DFT results

[GGA-PBE] cubic Laves phase HfFe2, Co_Fe defect, 1 in 16: substitution energy = 0.01 eV